Computed values

We ran r²SCAN on Mg3CdRh4Ge2 in Cm (remark: doubtful: the cell and its end members may not have kept one structure) and found that its excess enthalpy over a mechanical mixture of Immm Mg2Rh2Ge and Immm Cd2Rh2Ge is 0.456 meV per atom.